At the PBEsol level, Ta2VC3 [C2/m] (C2/m order) shows a mean atomic volume of 10.3 Å^3/atom. At the PET-OMAD-S (machine-learned potential) level, GeSi3O8 [C2] (-2% uniaxial strain along [001]) shows a mean atomic volume of 14.4 Å^3/atom. According to PBE+U, Cr1 O6 Sr4 [C2/c, monoclinic] has a total magnetic moment per atom of 0.18 μ_B/atom. According to optB88-vdW, Mo2 Se1 Te7 W2 [Pm, monoclinic] (-2% biaxial strain parallel to (001)) has a density of states within about 0.4 eV of the Fermi energy of 0.315 states/eV per atom. According to PBEsol, Ge1 O6 Si2 [C222, orthorhombic] (+3% uniaxial strain parallel to [001]) has a total energy per atom referenced to zero strain of 3.252 meV atom⁻¹ and a uniaxial stress (+ tensile, − compressive) of 2.490 GPa. According to PBEsol, Ba2YTaF12 [C222] (-1% uniaxial strain along [010]) has a calculated VBM–CBM gap of 4.76 eV. According to PBE, Al7 Co4 Pt1 [Pmmm, orthorhombic] has a density of 5.692 g/cc, a nearest-neighbor distance averaged over all atoms of 2.431 Å, a length of lattice vector a of 4.186 Å, a lattice parameter b of 5.328 Å, a cell parameter along the c axis of 8.106 Å and an average of the 10 shortest interatomic distances from the Pt site of 2.687 Å. At the PBEsol level, Co1 Fe1 Pd2 [F-43m, cubic] (constrained to the FeCoNi2 lattice) shows a calculated VBM–CBM gap of 0.00 eV. At the r²SCAN level, a nanosheet of O3 Sn2 Zn1 (+4% equibiaxial in-plane strain) (remark: doubtful: it relaxed to a cell whose proportions differ from the given one's by over 8%) shows a total energy per atom referenced to zero strain of 22.53 meV atom⁻¹ and a mean in-plane 2D stress (positive = tensile) of 2.484 N/m. At the PBEsol level, ordered Rb0.5Li0.5Se [P63/mmc, hexagonal] shows a m_e* of 0.61 m_e. According to PBEsol, ordered Hg0.75Zn0.25Se [P3m1, trigonal] has a density of 7.466 g/cc, a nearest-neighbor distance averaged over all atoms of 2.581 Å, a length of lattice vector a of 4.244 Å, a cell parameter along the c axis of 14.02 Å and an average of the 4 shortest interatomic distances from the Hg site of 2.642 Å. At the PBEsol level, PZO (PbZrO3) [Pm-3m, cubic] (5 GPa) shows a Poisson's ratio from the Hill-averaged bulk and shear moduli of 0.301, a v_L (polycrystal) of 6.081 km s⁻¹, a v_t (polycrystal) of 3.243 km s⁻¹ and an elastic Debye temperature θ_D of 449.6 K.